Within HSE06 with spin-orbit coupling where it matters, at 300 K, MgSnO3 (magnesium tin oxide) in Ibca, no. 73 is found to have a HSE06 electron DOS mass of 0.31 m_0.